How well do first-principles methods describe KBiW2O8 (C2/c)?

Density
- calculated, DFT-r2SCAN: 7.46 g/cm³
- calculated, DFT-HSE06: 7.42 g/cm³
- expt.: 7.51 g/cm³ (single crystal, calculated from the unit cell, X-ray density)